compound; symmetry; case; functional; remark; result
ScSb3Te6; R-3m; Zr on Sc's site; HSE06; further charges may be stable; "(+1/0) defect level above the top of the valence band 0.83 eV; (+1/0) defect level below the bottom of the conduction band 0.20 eV"
tetragonal NbO4Y; -; Nb_Y; DD-RSH-CAM; -; "(+2/+1) defect level above the top of the valence band 3.86 eV; (+2/+1) defect level below the bottom of the conduction band 2.77 eV; (+1/0) defect level above the top of the valence band 4.68 eV; (+1/0) defect level below the bottom of the conduction band 1.95 eV; (0/−1) defect level above the top of the valence band 5.75 eV; (0/−1) defect level below the bottom of the conduction band 0.88 eV"
alpha-O7V2Zn2; C2/c, No. 15; Al_Zn; r2SCAN with HSE06 band edges; further charges may be stable; "(+1/0) defect level above the top of the valence band 3.21 eV; (+1/0) defect level below the bottom of the conduction band 0.83 eV"
(01-18) HgMgS2 surface; R3m, No. 160; outermost layer MgS (out of HgMgS2), subsurface HgMgS2, from the bulk band edges; r2SCAN; -; E_vac − E_CBM 5.0 eV
(102) chalcopyrite-type CuN2P surface; -; outermost layer N, subsurface Cu2P2N2, from the bulk band edges; r2SCAN; -; ionisation energy 5.6 eV
Rb2Ni(H2P2O7)2·2H2O; P-1; (001) surface, ending in O over HO; r2SCAN+U; -; E_surf 0.2 J m-2
(111) Mg3Nb2O8 surface; C2/m, No. 12; outermost layer a half layer of O, subsurface a half layer of O and Mg, from the bulk band edges; r2SCAN; -; ionisation energy 8.5 eV
(100) Co3Ga4Mn surface; P4/mmm, No. 123; outermost layer a half layer of Ga, subsurface MnCo3; r2SCAN; -; "local magnetic moment of the topmost Mn atoms 3.77 μ_B; local magnetic moment of the topmost Co atoms 1.12 μ_B"
Br8Hg2KNp; P-1, No. 2; -; r2SCAN+rVV10; -; volume 34 Å³ per atom
Zr3Al4C6; R-3m; -; r2SCAN; -; enthalpy of formation -0.6 eV atom⁻¹
Ag2CaO4; I41/a, No. 88; Li_Ca; HSE06; further charges may be stable; "(0/−1) defect level above the top of the valence band 0.94 eV; (0/−1) defect level below the bottom of the conduction band 1.54 eV"
NaBS2; R-3c; (0001) surface, ending in NaBS2 over NaBS2, from the bulk band edges; HSE06; -; E_vac − E_CBM 2.4 eV
(10-11) Cu3Mg2Ni surface; R-3m, No. 166; outermost layer NiCu2, subsurface Mg; r2SCAN; -; vacuum work function 4.6 eV
monoclinic O2Zr; -; vanadium hopping between interstitial positions, q=+5; RPA+ on HSE06's orbitals; this method missed its lab check; energy barrier to migration along [1 0 1] 2.20 eV
(100) cubic CdF3Rb surface; -; outermost layer a half layer of RbF, subsurface CdF2, from the bulk band edges; HSE06; -; ionisation energy 7.2 eV
SrBi6O4(PO4)4; P-1; Sr on Bi's site, site 2i at 0.44 0.79 0.08; r2SCAN with HSE06 band edges; further charges may be stable; "(0/−1) defect level above the top of the valence band 0.84 eV; (0/−1) defect level below the bottom of the conduction band 4.09 eV"
CaGa3LaS7; P21, No. 4; Mg_Ga, position 2a, x/a = 0.51, y/b = 0.15, z/c = 0.76; HSE06; -; "(+1/0) defect level above the top of the valence band 0.48 eV; (+1/0) defect level below the bottom of the conduction band 2.85 eV; (0/−1) defect level above the top of the valence band 0.64 eV; (0/−1) defect level below the bottom of the conduction band 2.69 eV"
SSeZn2; R3m, No. 160; V_S, in the growth regime where the defect forms most readily; r2SCAN with HSE06 band edges; further charges may be stable; "charge-state +2 formation energy (E_F at the VB maximum) -0.46 eV; charge-state +1 formation energy (E_F at the VB maximum) 1.24 eV; charge-state 0 formation energy (E_F at the VB maximum) 2.11 eV; charge-state -1 formation energy (E_F at the VB maximum) 4.46 eV; charge-state -2 formation energy (E_F at the VB maximum) 6.68 eV; charge-state -3 formation energy (E_F at the VB maximum) 10.23 eV"
Ga2InN3; Cmc21, No. 36; V_Ga; r2SCAN with HSE06 band edges; further charges may be stable; "number of unpaired electrons in the +3 charge state 0.00; number of unpaired electrons in the +2 charge state 1; number of unpaired electrons in the +1 charge state 0.00; number of unpaired electrons in the 0 charge state 3; number of unpaired electrons in the -1 charge state 2; number of unpaired electrons in the -2 charge state 1"
(100) PdSi3Sr surface; I4mm, No. 107; outermost layer PdSi3Sr, subsurface PdSi3Sr; r2SCAN; -; isotropic surface stress f (tensile positive) 1.3 N/m
(21-34) BiLa3O6 surface; R-3, No. 148; outermost layer LaO2, subsurface La, from the bulk band edges; r2SCAN; -; ionisation energy 3.7 eV
(211) Cu2LuO4 surface; I41/a, No. 88; outermost layer O, subsurface LuO2, from the bulk band edges; r2SCAN; -; ionisation energy 5.5 eV
RbH2PO3; P21/c; (011) surface, ending in H over H2O4, from the bulk band edges; HSE06; -; E_vac − E_CBM -0.4 eV
CN4Si2; Aea2, No. 41; Si_i, reservoirs: phases into which the host would decompose; r2SCAN with HSE06 band edges; further charges may be stable; "charge-state +4 formation energy (E_F at the VB maximum) 1.28 eV; charge-state +3 formation energy (E_F at the VB maximum) 1.64 eV; charge-state +2 formation energy (E_F at the VB maximum) 1.95 eV; charge-state +1 formation energy (E_F at the VB maximum) 4.37 eV; charge-state 0 formation energy (E_F at the VB maximum) 6.60 eV; charge-state -1 formation energy (E_F at the VB maximum) 9.85 eV"